DFT results

According to r2SCAN meta-GGA, Nb substituting for Hf (site 4 of 4) in Hf7TiC8 (C2/m) (1 in 14) has a density of states within about 0.4 eV of the Fermi level of 0.140 states/eV per atom.

According to r2SCAN meta-GGA, rhombohedral Mn1 Pt3 Sb8 (R-3) (remark: not the ground state) has a density of states within about 0.4 eV of the Fermi level of 0.204 states/eV per atom, a spin polarisation near the Fermi level of -7.22 % and a largest spin moment on one atom of 3.244 μB.

According to HSEsol, Ga substituting for Co in a sheet of CoPtSe4 (1 in 6) has a density of states within about 0.4 eV of the Fermi level of 0.337 states/eV per atom.

At the WC level, Bi substituting for Ru in RuN2 (Pnnm) (1 in 8) shows a density of states within about 0.4 eV of the Fermi level of 0.428 states/eV per atom.

At the DFT (PBEsol) level, a neutral interstitial N atom (N_i) in orthorhombic Nb2 Pd5 Ru1 (Pbam) (32-atom cell) shows a density of states within about 0.4 eV of the Fermi level of 0.543 states/eV per atom.

At the DFT-LDA level, a neutral Se vacancy (site 1 of 2) in Sc5AsSe4 (Immm) (30-atom cell) shows a density of states within about 0.4 eV of the Fermi level of 0.590 states/eV per atom.

At the r2SCAN-L level, Ti replacing Y (Ti_Y) in tetragonal B1 Pd4 Pt2 Y2 (I4/mmm) (12.5% Ti) shows a density of states within about 0.4 eV of the Fermi level of 0.497 states/eV per atom.

At the DFT (PBEsol) level, Ge substituting for Ga in Hf2GaC (R3m) (1 in 7) shows a density of states within about 0.4 eV of the Fermi level of 0.335 states/eV per atom.

According to HSE06 hybrid DFT, a neutral interstitial C atom (C_i) in tetragonal Ba2 O6 Ru1 Ta1 (P4/mmm) (30-atom cell) has a density of states within about 0.4 eV of the Fermi level of 0.001 states/eV per atom, a net spin moment of the cell of 1 μB and a largest spin moment on one atom of 0.610 μB.

At the BLYP level, Ti5CrN6 (C2/m) (remark: not the ground state) shows a density of states within about 0.4 eV of the Fermi level of 0.479 states/eV per atom, a spin polarisation near the Fermi level of 11.54 % and a largest spin moment on one atom of 2.053 μB.

According to DFT (PBEsol), neutral antisite Rh on the Ir sublattice (Rh_Ir) in tetragonal Ga4 Ir2 Rh1 (I4/mmm) (28-atom cell) has a density of states within about 0.4 eV of the Fermi level of 0.441 states/eV per atom.

According to HSE06 hybrid DFT, Ru7Ir3 (P-6m2) has a density of states within about 0.4 eV of the Fermi level of 0.683 states/eV per atom.

At the r2SCAN meta-GGA level, In replacing Sn (In_Sn) (site 2 of 3) in rhombohedral Ge11 Sn3 (R3m) (1 in 9) shows a density of states within about 0.4 eV of the Fermi level of 0.096 states/eV per atom.

At the HISS+SOC level, orthorhombic Fe1 Sc1 Zr2 (Pnma) shows a density of states within about 0.4 eV of the Fermi level of 0.733 states/eV per atom.

At the r2SCAN meta-GGA level, a neutral vacancy on the Cu sublattice (V_Cu) (4-fold site) in tetragonal As4 Ba2 Cu3 Mg1 (P-4m2) (30-atom cell) shows a density of states within about 0.4 eV of the Fermi level of 0.316 states/eV per atom.

At the HSE06 hybrid DFT level, Zr replacing Y (Zr_Y) in orthorhombic Al2 Cu3 Y1 (Cmmm) (1 in 6) shows a density of states within about 0.4 eV of the Fermi level of 0.319 states/eV per atom.

At the N12 level, triclinic Ag3 Al7 Ge1 Y3 (P1) (far pair) shows a density of states within about 0.4 eV of the Fermi level of 0.395 states/eV per atom.

At the r2SCAN+rVV10 level, Co replacing Cu (Co_Cu) (site 1 of 2) in tetragonal Bi1 Cu3 S4 (I-42m) (16.7% Co) shows a density of states within about 0.4 eV of the Fermi level of 0.528 states/eV per atom.

At the DFT (PBEsol) level, Pb substituting for Ag in Ag (Fm-3m) (1 in 27) (remark: doubtful) shows a density of states within about 0.4 eV of the Fermi level of 0.282 states/eV per atom.

According to r2SCAN meta-GGA, S replacing Se (S_Se) in tetragonal Nb5 Se4 (I4/m) (1 in 12) has a density of states within about 0.4 eV of the Fermi level of 0.525 states/eV per atom.

According to r2SCAN meta-GGA, Te replacing Bi (Te_Bi) in cubic Bi1 Cu1 Zn1 (F-43m) (25% Te) (remark: doubtful) has a density of states within about 0.4 eV of the Fermi level of 0.260 states/eV per atom.

According to r2SCAN meta-GGA, rhombohedral Ga3 Ge1 Pd4 (R3) has a density of states within about 0.4 eV of the Fermi level of 0.206 states/eV per atom.

According to HSE06 hybrid DFT, hexagonal Hf1 Po1 (P6_3/mmc) has a density of states within about 0.4 eV of the Fermi level of 0.326 states/eV per atom.

At the DFT-LDA level, neutral antisite Fe on the Ir sublattice (Fe_Ir) (site 3 of 7) in orthorhombic Fe3 Ir13 (Amm2) (32-atom cell) shows a density of states within about 0.4 eV of the Fermi level of 1.132 states/eV per atom, a spin polarisation near the Fermi level of 0.55 %, a net spin moment of the cell of 16.79 μB and a largest spin moment on one atom of 2.457 μB.